First-principles data

The reaction O-[C3H9Si]* + Y(MeCp)3 → O-Y(MeCp)2* + [C3H9Si]MeCp (Y(MeCp)3 = tris(methylcyclopentadienyl)yttrium) at a full inhibitor layer of (dimethylamino)trimethylsilane (bound by SiMe3(NMe2) + H* → SiC3H9* + C2H7N; 2.8 per nm²), less one molecule per cell, on amorphous SiO2 with 4.1 OH per 100 Å² of surface (1.45 nm² surface unit cell, gas-phase pressure of 10 Pa) was studied in transition-state theory on optB88-vdW//r2SCAN+rVV10 (remark: not checked against measurements; a higher saddle may lie on the way; from a constrained structure, not a true saddle; one patch of a glass that a learned potential made; the slab has a lower form; with estimated vibrations), where its log10 of the rate constant of the reaction from the adsorbed state in s⁻¹ (250 °C) equals -21.1. Within optB88-vdW//r2SCAN+rVV10, (cyclopentadienyl)indium adsorbed on a full inhibitor layer of butanethiol (bound by BuSH → C4H9S* + ½ H2; 5.6 per nm²), less one molecule per cell, on bare TiN(100) (1.78 nm² cell) (remark: not checked against measurements; its electronic state is in doubt; the reference layer relaxed to a lower form) is found to have a molecular adsorption energy (negative if bound) of -0.51 eV. The reaction [C4H9S]* + HfCl4 → Cl* + [C4H9S]HfCl3* at a full inhibitor layer of butanethiol (bound by BuSH → C4H9S* + ½ H2; 5.3 per nm²), less one molecule per cell, on 0.50 ML O/W(110) in the (2×1) phase (3-fold hollow sites) (in-plane cell area 1.70 nm²) was studied in optB88-vdW//r2SCAN+rVV10 (remark: not checked against measurements; the reference layer relaxed to a lower form), where its reaction energy (from the separated reactants to the adsorbed products) equals -0.78 eV and its reaction energy (from the separated reactants to the separated products) equals 1.42 eV. Tricarbonyl(trimethylenemethane)ruthenium adsorbed on a full inhibitor layer of imidazole (bound by imidazole → C3H3N2* + ½ H2; 4.4 per nm²) on clean ruthenium (0001) surface (in-plane cell area 1.57 nm²) was studied in transition-state theory on optB88-vdW//r2SCAN+rVV10 (remark: not checked against measurements; with estimated vibrations), where its Arrhenius activation energy of molecular desorption (250 °C) equals 0.67 eV, its log10 of the rate constant of molecular desorption in s⁻¹ (150 °C) equals 9.6, its log10 of the rate constant of molecular desorption in s⁻¹ (250 °C) equals 11.1 and its log10 of the rate constant of molecular desorption in s⁻¹ (350 °C) equals 12.2.